Calculated properties

[r2SCAN meta-GGA] warwickite-type MgGaO4B: magnitude of e²qQ/h at the Ga site = 20.1 MHz, highest Ga NQR frequency = 10.3 MHz, principal component of the electric field gradient at the boron site = 2.83 ×10²¹ V/m², EFG asymmetry parameter η at the B site = 0.34, magnitude of e²qQ/h at the B site = 2.78 MHz, highest B NQR frequency = 1.41 MHz
[r2SCAN+rVV10] Y6CoTe2 in Amm2: Y 4d orbital occupancy per atom = 2.2, DOS-weighted average of E − E_F over occupied Y 4d states = -1.59 eV, Co 3d orbital occupancy per atom = 7.8, DOS-weighted average of E − E_F over occupied Co 3d states = -1.93 eV, Te 5s orbital occupancy per atom = 1.6, DOS-weighted average of E − E_F over occupied Te 5s states = -12.57 eV
[r2SCAN meta-GGA] SnNi5 in C2/m, #12: total spin mag. moment incl. SO coupling = 1.50 μB per formula unit
[r2SCAN+rVV10 shifted to the HSE06 gap] Ca3BaSe4 in P6_3/mmc, #194: direct absorption onset at α = 1 μm⁻¹ = 3.53 eV, calculated absorption threshold measured from the band-gap energy = 0.84 eV, direct absorption onset at α = 10 μm⁻¹ = 3.62 eV, direct-transition absorption coefficient α(589 nm) = 0.00 per μm, limiting efficiency of a 0.5-micrometre-thick solar cell based on the direct absorption spectrum = 0.8 %
[r2SCAN meta-GGA] V2GaS4 in Imm2, #44: Ga 4s projected DOS at the Fermi level (states/eV per Ga atom) = 0.032, Ga 4p projected DOS at the Fermi level (states/eV per Ga atom) = 0.059, V 3d projected DOS at the Fermi level (states/eV per V atom) = 0.52, S 3p projected DOS at the Fermi level (states/eV per S atom) = 0.045
[r2SCAN meta-GGA] EuTiB2O6 in R-3, #148: effective hole mass parallel to the ab plane = 28 mₑ, hole effective mass along the c axis = 26 mₑ
[r2SCAN meta-GGA] Cr3NiMg2S8 in R-3m, #166: mean Bader charge on magnesium atoms = 1.67 e, mean Bader charge on nickel atoms = 0.85 e, mean Bader charge on chromium atoms = 1.43 e, mean Bader charge on sulfur atoms = -1.06 e
[r2SCAN meta-GGA] AlSc4N2S in P-6m2, #187: CIE 1976 lightness = 70, a* coordinate in CIELAB color space = -5, CIELAB b* = 3, CIELAB chroma C* = 5
[r2SCAN meta-GGA] AlCu2PtSc4 in R-3m, #166: mean Bader charge on scandium atoms = 1.51 e, mean Bader charge on platinum atoms = -2.42 e, mean Bader charge on copper atoms = -1.26 e, mean Bader charge on aluminum atoms = -1.07 e
[r2SCAN meta-GGA] Cr2VSi6 in C222, #21: mean Bader charge on vanadium atoms = 0.84 e, mean Bader charge on chromium atoms = 0.47 e, mean Bader charge on silicon atoms = -0.30 e
[r2SCAN meta-GGA] Ru5HfSc4 in P4/mmm, #123: B_0 = 162 GPa
[r2SCAN+rVV10] MgCa3Br6Cl2 in C2/m, #12: mean Bader charge on calcium atoms = 1.58 e, mean Bader charge on magnesium atoms = 1.72 e, mean Bader charge on bromine atoms = -0.81 e, mean Bader charge on chlorine atoms = -0.82 e
[r2SCAN meta-GGA] Zr3Pt4Sb4 in I-42m: bulk modulus divided by modulus of rigidity = 2.33, speed of longitudinal sound waves = 4.40 km/s, transverse acoustic velocity = 2.30 km/s, average sound speed v_avg = 2.57 km/s, Debye temperature θ_D = 269 K, minimum phonon thermal conductivity = 0.62 W/mK
[r2SCAN meta-GGA] CaSc2Cu4Si4 in Immm: CIE 1976 lightness = 76, a* coordinate in CIELAB color space = -1, CIELAB b* = 0.00, CIELAB chroma C* = 1
[r2SCAN meta-GGA] Au3PdLa4 in Pmm2, #25: mean Bader atomic volume of lanthanum = 23.7 Å3, mean Bader atomic volume of palladium = 28.8 Å3, mean Bader atomic volume of gold = 31.4 Å3
[r2SCAN+rVV10] BaCaBi in P4/nmm: magnetic polarization J = 0.10 T, spin polarisation at the Fermi level = 89 %